Computed values

When a phosphorus atom occupying a selenium lattice site (site 1 of 2) in rhombohedral Cd$_3$ZnSe$_2$Te$_2$ (space group R3m, No. 160) (1 in 8) is calculated with DFT (r2SCAN), the lattice constant a is 4.374 Å, the lattice constant c is 43.45 Å, the mean distance from the doped site to its 4 nearest neighbours is 2.496 Å and the change in volume per atom is -1.072 %.
When a chromium atom occupying a silicon lattice site (site 5 of 5) in 15R-SiC (space group R3m, No. 160) (1 in 35) is calculated with r2SCAN+rVV10, the net spin moment of the cell is 2 μB and the largest spin moment on one atom is 1.820 μB.
We ran hybrid DFT (HSE06) on monoclinic La$_3$Rh$_{18}$GaSi$_{11}$ (space group C2, No. 5) and found that its density of states within about 0.4 eV of the Fermi level is 0.271 states/eV per atom.
When P substituting for Se (5-fold site) in LaCuSe2 (space group P21/c) (6.25% P) is calculated with DFT (r2SCAN), the lattice constant a is 6.835 Å, the lattice constant b is 7.589 Å, the lattice constant c is 7.237 Å, the mean distance from the doped site to its nearest neighbour is 2.257 Å and the change in volume per atom is -0.409 %.